Calculated properties

Calculations on an ordered monolayer of the phosphonic acid C4H11O3P (R-PO(OH)2 → RPO3* + H2, R = butyl) on (111) face of bare rhodium (areal density 3.22 nm⁻², 1-molecule supercell) with r²SCAN+rVV10 on rev-vdW-DF2 geometries (remark: this kind of calculation missed its lab check; such changes were mostly too negative) yield a coating-induced work function change of -0.57 eV.

Calculations on an ordered monolayer of the carboxylic acid C12H24O2 (R-COOH → RCOO* + ½ H2, R = undecyl) on bare NiAl(110) (3.46 molecules per nm², 2 per cell) with rev-vdW-DF2 (remark: this kind of calculation missed its lab check; such changes were mostly too negative) yield a coating-induced work function change of -1.57 eV.

With rev-vdW-DF2, we obtain for an ordered monolayer of the phosphonic acid C18H39O3P (R-PO(OH)2 → RPO3H* + H*, R = octadecyl, H* on a surface anion) on clean (1-102) facet of α-phase Al2O3 (areal density 2.74 nm⁻², 2-molecule supercell) (remark: this kind of calculation missed its lab check; such changes were mostly too negative; protons moved, so the layer isn't quite the equation's product) a WF shift vs. uncoated substrate (flat-band vacuum-level step) of -0.32 eV.

Calculations on an ordered monolayer of the carboxylic acid C3H6O2 (R-COOH → RCOO* + H*, R = ethyl, H* on a surface anion) on rutile SnO2, clean (110) surface (areal density 3.11 nm⁻², 2-molecule supercell) with rev-vdW-DF2 (remark: this kind of calculation missed its lab check; sensitive to the slab's thickness; such changes were mostly too negative) yield a WF shift vs. uncoated substrate (flat-band vacuum-level step) of -1.95 eV.

With optB88-vdW on rev-vdW-DF2 geometries, we obtain for an ordered monolayer of the phosphonic acid C18H39O3P (R-PO(OH)2 → RPO3* + H2, R = octadecyl) on (111) face of bare platinum (areal density 4.28 nm⁻², 2-molecule supercell) (remark: this kind of calculation missed its lab check; such changes were mostly too negative; noisy by about 0.05 eV) a coating-induced work function change of -1.47 eV.

With BEEF-vdW on rev-vdW-DF2 geometries, we obtain for an ordered monolayer of the carboxylic acid C13H10O2 (R-COOH → RCOO* + H*, R = biphenyl-4-yl, H* on a surface anion) on rutile TiO2, clean (110) surface (areal density 5.23 nm⁻², 2-molecule supercell) (remark: this kind of calculation missed its lab check; sensitive to the slab's thickness; such changes were mostly too negative; not every molecule is bonded to the surface; protons moved, so the layer isn't quite the equation's product) a WF shift vs. uncoated substrate (flat-band vacuum-level step) of -2.44 eV.

With BEEF-vdW on rev-vdW-DF2 geometries, we obtain for an ordered monolayer of the amine C4H11N (R-NH2 → RNH2*, R = butyl) on bare Pd(111) (3.81 molecules per nm², 1 per cell) (remark: this kind of calculation missed its lab check; r2SCAN+rVV10's magnetism here may be an artefact; such changes were mostly too negative) a coating-induced work function change of -2.63 eV.

With optB88-vdW on rev-vdW-DF2 geometries, we obtain for an ordered monolayer of the thiol C11H24OS (R-SH → RS* + ½ H2, R = 11-hydroxyundecyl) on (111) face of bare gold (areal density 5.49 nm⁻², 2-molecule supercell) (remark: this kind of calculation missed its lab check; without the metal adatoms that real thiolates bind; such changes were mostly too negative; noisy by about 0.05 eV; without the herringbone reconstruction) a coating-induced work function change of -0.84 eV.

With r²SCAN+rVV10 on rev-vdW-DF2 geometries, we obtain for an ordered monolayer of the phosphonic acid C11H25O3P (R-PO(OH)2 → RPO3H* + ½ H2, R = undecyl) on (111) face of bare nickel (areal density 3.21 nm⁻², 1-molecule supercell) (remark: this kind of calculation missed its lab check; such changes were mostly too negative) a coating-induced work function change of -1.15 eV.

With rev-vdW-DF2, we obtain for an ordered monolayer of the thiol C18H38S (R-SH → RS* + ½ H2, R = octadecyl) on bare Ta(110) (5.21 molecules per nm², 2 per cell) (remark: this kind of calculation missed its lab check; such changes were mostly too negative) a coating-induced work function change of -2.59 eV.

Calculations on an ordered monolayer of the carboxylic acid C8H8O2 (R-COOH → RCOO* + ½ H2, R = benzyl) on (0001) face of bare cobalt (areal density 4.76 nm⁻², 2-molecule supercell) with optB88-vdW on rev-vdW-DF2 geometries (remark: this kind of calculation missed its lab check; such changes were mostly too negative; noisy by about 0.05 eV) yield a coating-induced work function change of -1.29 eV.

With r²SCAN+rVV10 on rev-vdW-DF2 geometries, we obtain for an ordered monolayer of the thiol C12H23F3S (R-SH → RS* + H*, R = 12,12,12-trifluorododecyl, H* on a surface anion) on pristine m-ZrO2(-111) (areal density 4.51 nm⁻², 2-molecule supercell) (remark: this kind of calculation missed its lab check; such changes were mostly too negative; protons moved, so the layer isn't quite the equation's product) a WF shift vs. uncoated substrate (flat-band vacuum-level step) of 0.92 eV.